DFT results

Compound & System & Theory & Remark & min. single-hop energy barrier for hydroxyl formation from H bound to metal, charge state -1 [eV] \\
\hline
interstitial H in amorphous InGaZnO4 (cooled at 270 K/ps) & mean over sites & HISS & a learned potential made the glass; not checked against measurements; only 14 of 32 sites gave a value; in r2SCAN it would probably ionise first at some sites; a larger cell would probably lower r2SCAN's barrier at some sites & 1.32 \\